The etch reaction LaF3(s) + 2 HCOOH(g) → LaF(HCOO)2(g) + 2 HF(g) of bulk LaF3 [P-3c1] was studied in r2SCAN+rVV10, where its overall energy of reaction per atom etched equals 4.31 eV.
Within r2SCAN+rVV10, the reaction Co* + 2 Cl* + 2 pyridine(g) → CoCl2(py)2(g) (py = pyridine) at the added Co atom (originally bonded to 4 Cl) on CoCl2(10-14) with one added CoCl2 unit (1.49 nm² cell) (remark: not checked against measurements) is found to have an overall energy of reaction per atom etched of -1.32 eV.
Within rev-vdW-DF2//r2SCAN+rVV10, the reaction Al* + 3 F* + 2 H(Me2amd)(g) → Al vacancy + AlF(Me2amd)2(g) + 2 HF(g) (Me2amd = N,N'-dimethylacetamidinate) at a top Al atom (originally bonded to 5 F) on amorphous AlF3 (1.39 nm² cell) (remark: r2SCAN+rVV10 missed its lab check on which materials etch; one site of one small amorphous model) is found to have an overall energy of reaction per atom etched of 3.93 eV.
Within rev-vdW-DF2//r2SCAN+rVV10, the etch reaction CoO(s) + 2 HCOOH(g) → Co(HCOO)2(g) + H2O(g) of bulk CoO [Fm-3m] (remark: only r2SCAN+rVV10 has a lab check's verdict) is found to have an overall energy of reaction per atom etched of 1.00 eV.
Within RPBE//r2SCAN+rVV10, the reaction Hf* + 4 F* + 2 Sn(acac)2(g) → Hf vacancy + HfF2(acac)2(g) + 2 SnF(acac)(g) at a top Hf atom (originally bonded to 6 F) on amorphous HfF4 (1.39 nm² cell) (remark: r2SCAN+rVV10 missed its lab check on which materials etch; one site of one small amorphous model) is found to have an overall energy of reaction per atom etched of -0.24 eV.
The etch reaction ZrF4(s) + 4 CF3COOH(g) → Zr(CF3COO)4(g) + 4 HF(g) of bulk ZrF4 crystal [C2/c] was studied in RPBE//r2SCAN+rVV10 (remark: only r2SCAN+rVV10 has a lab check's verdict), where its overall energy of reaction per atom etched equals 2.23 eV.
Within ωB97M-V//r2SCAN+rVV10, the reaction Zr* + 4 F* + 4 H2(g) → Zr vacancy + ZrH4(g) + 4 HF(g) at a top Zr atom (originally bonded to already come out onto the surface, 6.4 Å from its site, and has 6 F) on fluorine-terminated m-ZrO2(-111) with a F surface density of 18.0 nm⁻² (in a rebuilt form of the surface, 1.33 nm² cell) (remark: r2SCAN+rVV10 missed its lab check on which materials etch; the surface has many rebuilt forms, and lower ones may exist; the surface is metastable, as it has a lower form) is found to have an overall energy of reaction per atom etched of 11.71 eV.
The reaction In* + 3 HCl(g) + 2 PMe3(g) → In vacancy holding 3 H + InCl3(PMe3)2(g) at a top In atom (originally bonded to 5 O) on bare bixbyite-type In2O3(111) (1.78 nm² cell) was studied in r2SCAN+rVV10 (remark: not checked against measurements), where its overall energy of reaction per atom etched equals -3.95 eV.
The reaction Al* + 3 F* + 2 CH3OH(g) → Al vacancy + AlF(OCH3)2(g) + 2 HF(g) at a top Al atom (originally bonded to 2 O and 2 F) on a-Al2O3 with 7.2 F/nm² (1.11 nm² cell) was studied in rev-vdW-DF2//r2SCAN+rVV10 (remark: r2SCAN+rVV10 missed its lab check on which materials etch; one patch of a glass that a learned potential made; the surface is metastable, as it has a lower form), where its overall energy of reaction per atom etched equals 3.72 eV.
Within RPBE//r2SCAN+rVV10, the reaction Ni* + 2 Cl* + 2 CO(g) → Ni vacancy + NiCl2(CO)2(g) at a top Ni atom (originally bonded to 5 Cl) on NiCl2(10-14) slab (1.44 nm² cell) (remark: not checked against measurements) is found to have an overall energy of reaction per atom etched of -0.27 eV.
Within ωB97M-V//r2SCAN+rVV10, the reaction Hf* + 4 Cl* + 2 Hdmae(g) → Hf vacancy + HfCl2(dmae)2(g) + 2 HCl(g) (dmae = 2-dimethylaminoethoxide) at a top Hf atom (originally bonded to 4 O and 3 Cl) on Cl-covered monoclinic HfO2(-111), 9.2 Cl atoms/nm² (1.31 nm² cell) (remark: r2SCAN+rVV10 missed its lab check on which materials etch; includes the strain of a crowded layer; may include a rearrangement of the surface) is found to have an overall energy of reaction per atom etched of 0.82 eV.
Within ωB97M-V//r2SCAN+rVV10, the reaction Ga* + 3 F* + 2 pyridine(g) → Ga vacancy + GaF3(py)2(g) (py = pyridine) at a top Ga atom (originally bonded to 5 F) on GaF3(01-12) surface at its five-coordinated site (2.01 nm² cell) (remark: not checked against measurements) is found to have an overall energy of reaction per atom etched of 1.88 eV.